Computed values

[r2SCAN+U] Li4CoO3(O2) (space group C2/m): density = 3.51 g/cm³, energy above competing phases = 39 meV/atom
[r2SCAN] Hf6NiAl2 (space group P-62m): formation energy = -0.37 eV per atom
[r2SCAN] Na2Ta4W5H11 (space group I4mm): calculated band gap = 0.00 eV
[PBE] Cs2FeAlO4 (space group Pmn21): magnetic moment = 0.00 μB per atom
[r2SCAN] CaIr2Be2 (space group P4/nmm): magnetic moment = 0.00 μB per atom
[r2SCAN] MgCrAs (space group P4/nmm): formation energy = -0.47 eV per atom
[PBE] LaAu3Br6 (space group R-3): density = 5.35 g/cm³, energy above competing phases = 42 meV/atom, cohesive energy = 3.01 eV/atom
[r2SCAN] ordered GeSe0.5S1.5 (space group P222_1): density = 3.51 g/cm³, energy above competing phases = 10 meV/atom, cohesive energy = 3.56 eV/atom
[r2SCAN] Na8La2O4(O2)3 (space group R3m): volume = 14.0 Å³ per atom
[r2SCAN+rVV10] RbBrF4 (space group I4/mcm): magnetic moment = 0.00 μB per atom
[r2SCAN+rVV10] Rb3La2Sb3 (space group Pmmn): calculated band gap = 0.75 eV
[PBE] IrPdB (space group Fdd2): density = 13.61 g/cm³, cohesive energy = 6.04 eV/atom, states at Fermi level = 0.45 per eV per atom